| Formula | Space group | Theory | Result |
|---|---|---|---|
| CaCrP | Pnma | r2SCAN meta-GGA | maximum magnetic moment on an individual atom 3.49 μB; spontaneous magnetization 0.00 T; energy of the lowest non-ferromagnetic order relative to the ferromagnetic state -331 meV per magnetic atom |
| ScCrFeSi2 | P4/nmm | r2SCAN meta-GGA | maximum magnetic moment on an individual atom 2.61 μB; spontaneous magnetization 0.00 T; abs((N_↑ − N_↓)/(N_↑ + N_↓)) at E_F 0.0 %; energy of the lowest non-ferromagnetic order relative to the ferromagnetic state -108 meV per magnetic atom |